With r²SCANh, we obtain for monoclinic FeLa16O16S8Se3 [Cm, No. 8] (remark: the magnetic order is undecided) a net magnetization of 0.09 μ_B/atom. Calculations on the (012) surface of UMoC2 [Pnma] with DFT-r2SCAN yield a work function φ of 2.81 eV. Calculations on In17WMo3O36 [P1] with DFT-HSE06 yield a calculated bandgap of 1.15 eV. Calculations on Ba16Zr3Ti12ReO48 [R3m] with DFT-r2SCAN yield an atomic volume of 13.4 Å^3/atom. With DFT-r2SCAN, we obtain for monoclinic Co2Fe8Si [C2/m, No. 12] an atomic volume of 11.5 Å^3/atom. With HSE06, as a correction to r²SCAN+rVV10, we obtain for the (010) surface of wurtzite-stannite Cu2CdGeS4 [Pmn21] a HSE06-calculated ionization energy (IE) of 5.80 eV and an EA (HSE06) of 4.09 eV. With a search for hops corrected in HSE06 (with a learned potential, which alone relaxed some or all structures), we obtain for Al2MoO6 [P42/mnm] (ion: O, by: vacancy, directions: 1) a HSE06 migration energy for vacancy-mediated O diffusion along the most favorable pathway of 1.11 eV. With DFT-r2SCAN, we obtain for LiBa2OsO6 [Fm-3m] a ρ of 7.10 g/cm3, an energy relative to competing phases of -71 meV atom⁻¹, an atomization energy per atom of 5.34 eV/atom and a total density of states (TDOS) at EF of 0.37 per eV per atom. Calculations on monoclinic BiCaClO2 [P21/m, No. 11] with DFT-r2SCAN yield a net magnetization of 0.00 μ_B/atom. With DFT-r2SCAN, we obtain for rhombohedral LaMg6Y [R-3m, No. 166] a net magnetization of 0.00 μ_B/atom. Calculations on monoclinic ordered Ba0.2Sr0.8O [C2/m, No. 12] with HSE06 with spin-orbit coupling where it matters, over all directions yield an average electron effective mass of 0.53 m0. With r²SCAN+U, we obtain for a neutral Mn vacancy in Ba5Y8Mn4O21 [I4/m] a vacancy-induced change in total magnetic moment of 3 μB. Calculations on the cubic Rh7Sb6Y4 (110) surface [Im-3m, No. 229] with RPA, on RPBE's structures yield an E_ads^RPA(CO) of -1.79 eV. Calculations on the orthorhombic O3VY (001) surface [Pnma, No. 62] with r²SCAN+U+rVV10 yield a γ_surf of 1.87 J m⁻². Calculations on the (010) surface of SrIBr [Pnma] with r²SCAN+rVV10 yield a γ_surf of 0.36 J m⁻². With DFT-r2SCAN, we obtain for the tetragonal Cu4Sn2Sr (310) surface [I4/mcm, No. 140] a molecular CH4 adsorption energy (DFT, r2SCAN) of -0.24 eV.